DFT results

1. chlorinated monoclinic HfO$_{2}$($\bar{1}$11) bearing 2.3 terminal Cl nm⁻² and 6.9 bridging Cl nm⁻², etch step *HfCl2 + HCl(g) → *HfCl2-Cl + H (on 1 O) (HCl splitting its H-Cl bond), at a site where one Hf atom starts bonded to O at 1.98, O at 2.03, O at 2.06, O at 2.17, O at 2.31, Cl at 2.42, Cl at 2.73 Å, 1.31 nm² cell: r2SCAN+rVV10 (remark: not checked against measurements; an adsorbed atom ends beneath the surface; includes the strain of a crowded layer; other bonds change too) energy of the lowest-lying product found for the same dissociation relative to the separated reactants (connectivity may differ from that written) 0.74 eV
2. clean anatase TiO$_{2}$(101), etch step *TiF + HF(g) → *TiF-F + H (on 1 O) (HF splitting its H-F bond; once the site has reacted with 1 HF), 1.16 nm² cell: r2SCAN+rVV10 (remark: not checked against measurements; other bonds change too) energy of the lowest-lying product found for the same dissociation relative to the separated reactants (connectivity may differ from that written) -0.11 eV
3. amorphous InGaZnO$_{4}$ with no adsorbates or capping groups, etch step *ZnF + HF(g) → *ZnF-F + H (on 1 O) (HF splitting its H-F bond; once the site has reacted with 1 HF), at a site with one Zn that starts bonded to F at 1.96, O at 1.96, O at 1.98 and O at 2.04 Å, 1.16 nm² cell: rev-vdW-DF2//r2SCAN+rVV10 (remark: not checked against measurements; an adsorbed atom ends beneath the surface; one patch of a glass that a learned potential made; other bonds change too; the reference surface relaxed to a lower form) energy of the same dissociation (from the separated reactants to its lowest product found, which may be bonded otherwise than in the equation) -1.17 eV